{"formula": "TiReS4", "sg": "P-6m2, #187", "case": "at the lattice parameters of WReS4", "xc": "PBE+D3(BJ)", "mean distance to the closest neighbouring atom [angstrom]": 2.390, "average distance from the Ti site to its 6 nearest neighbors [angstrom]": 2.388}
{"formula": "PbSn5O6", "sg": "P4mm, #99", "case": "+3% biaxial strain in (001), no Poisson relaxation", "xc": "rev-vdW-DF2", "mean distance to the closest neighbouring atom [angstrom]": 2.282, "minimum first-shell coordination distance d_min of Sn [angstrom]": 2.269, "maximum distance from Sn to its first-shell neighbors [angstrom]": 2.299}